Computed values

According to DD-r2SCANH, CaLa2PbO6 in R-3, #148 (in the CaLa2GeO6 lattice) has a calculated min. direct gap of 6.626 eV.